Calculated properties

| crystal | case | method | remark | Zn 1s binding energy shift without final-state effects, relative to the Zn average in the defect-free film [eV] | Zn 1s binding energy shift in the initial-state approximation, relative to the same atom without the defect [eV] |
|---|---|---|---|---|---|
| amorphous InGaZnO4 of low density (5.53 g/cm³) | Zn atom (bonded to 4 O; 2.36 Å from the defect) at an O vacancy holding two H (charge +2; as one H on metal and a hydroxyl; the missing O was bonded to 1 Ga and 2 Zn; nearest metals Ga at 2.1 Å, Zn at 2.2 Å, Zn at 2.5 Å, Zn at 3.3 Å and Ga at 3.9 Å) | DFT-r2SCAN | not checked against measurements; a learned potential made the glass; without the cell's charged background, about 0.2 eV higher per unit of positive charge; with the core hole its sign may differ | -0.37 | 0.09 |